compound, space group, case, theory, volume [Å³ per atom]
AgPt2Ti, "I4/mmm, No. 139", -, HSEsol, 15.0
Al4P3As, R3m, at 8 GPa, r2SCAN, 19.5